Calculated properties

At the PBEsol on HSE06 geometries level, the S_{O}–W_{Hf} center in monoclinic hafnium(IV) oxide (P2₁/c, #14) (charge +1, spin 1/2, on the O site with 4 Hf at a mean 2.20 Å, about C1 symmetry, nucleus: Hf with 7 O at 2.03 to 2.25 Å, 3.27 Å from the atom with the most spin, mean of 2 alike) (remark: hardly checked against measurements for such a metal; the isotropic part lacks core polarization) shows a ¹⁷⁷Hf Fermi contact hyperfine interaction of 9.92 MHz and a ¹⁷⁷Hf anisotropic hyperfine parameter b (A∥ = a + 2b) of 0.84 MHz.